formula	space group	system	functional	remark	result
GaAl₇N₈	Cm, no. 8	C_Al, ordered alloy, Wyckoff position 4b, coordinated by 4 N at an average distance of 1.89 Å	HSE06	the host's gap may be too narrow; this method missed its lab check	transition level ε(+/0) measured from the VBM 3.76 eV; donor ionization energy (+/0) 1.47 eV; acceptor ionization energy (0/-) 4.04 eV; transition level ε(0/-) measured down from the CBM 1.19 eV
amorphous In-Ga-Zn-O (In:Ga:Zn = 1:4:1)	-	O atom (bonded to 2 Ga and 1 Zn; 3.70 Å from the defect) at interstitial H (charge +1; as a hydroxyl; nearest metals Ga at 2.5 Å, Zn at 2.5 Å, In at 3.0 Å, Ga at 3.4 Å and In at 3.4 Å)	LAK on r2SCAN geometries	such values missed their lab check; a learned potential made the glass	electric quadrupole coupling constant C_Q of the O-17 nucleus 4.46 MHz
intermediate species formed as MoO₂Br₂ and N₂H₄ undergo gas-phase protonolysis to MoO₂(NH₂NH)Br and HBr	-	spin singlet, having only the reactant's H-N and the product's Mo-N among the reacting bonds	ωB97X-D3(BJ)	-	scissile Mo–Br bond distance 4.13 Å; Mayer bond order of the reaction's scissile Mo–Br bond 0.04; scissile H–N bond distance 1.08 Å; Mayer bond order of the reaction's scissile H–N bond 0.76; d(Mo–N) for the bond formed by the reaction 2.10 Å; MBO of the Mo–N bond that forms in the reaction 1.14
electron-impact ionization of InO(OH)(g) with fragmentation (ion: InO⁺ as weakly associated fragments, neutral: OH, outgoing electrons: 2)	-	-	r2SCAN-D4//ωB97X-D3(BJ)	not checked against measurements	thermodynamic threshold (T = 0 K) 12.15 eV